bare Co(0001), surface Co atom (bonded to 9 Co, and to 2 O of the adsorbate; 0.3 Å above the adsorbate-free surface's top heavy atom) beside the adsorbed product of the step O2 → O* + O* (O2 dissociates at its O-O bond), coverage 1.19 per nm²; r2SCAN+rVV10 (remark: the product may have lower forms); shortest Co–Co bond length 2.44 angstrom; largest bond length d(Co–Co) 2.64 angstrom; interatomic distance of the Co-O bond (substrate to adsorbate) 1.92 angstrom